| formula | functional | remark | net moment [μB per atom] |
|---|---|---|---|
| Er-211 (Er211) | PBEsol | in its own antiferromagnetic order; 4f moments left out | 0.00 |